Simulation summary

## Mo2S3 on SiGe(001)
r²SCAN with HSE06 band edges results
remark: this method failed its lab check
E_c − E_F at the interface: 0.53 eV
E_F − E_v at the interface: 0.51 eV